When Nb4Ru5Al intermetallic (space group P4/mmm, #123) is calculated with r²SCAN, the Im ε_inter at ħω = 3 eV is 29 and the Im ε_inter at ħω = 5 eV is 17. When Hf4RuCu intermetallic (space group P4/mmm, #123) is calculated with r²SCAN, the Im ε_inter at ħω = 3 eV is 18 and the Im ε_inter at ħω = 5 eV is 10.